Calculated properties

With PBEsol, we obtain for a Ti_{V} center (5-fold site) in aluminum vanadium carbide (AlVC₂) [P3m1, trigonal] (+2% biaxial strain in the (0001) plane (indexed on the ordered cell), 1 in 8) a lattice constant a of 3.465 Å, a lattice constant c of 8.324 Å, a mean distance from the doped site to its 5 nearest neighbours of 2.078 Å and a change in volume per atom of 0.619 %.
Calculations on a (110) slab of zinc-blende indium monoantimonide (11.7 Å thin film) with PBE yield an ionization energy of 4.5 eV. In experiments on the (110) surface of InSb (F-43m), the ionisation energy is 4.77 eV (single crystal, (110) face, photoelectric threshold).
Calculations on C₃GeSi₆ [Cm, monoclinic] with GFN1-xTB (tight binding) yield a volume of 15 Å³/atom.
With MACE-MPA-0 (machine-learned potential), we obtain for a (0001) slab of ε-lutetium sesquisulfide (12.0 Å thin film) a surface energy of 0.4 J/m2.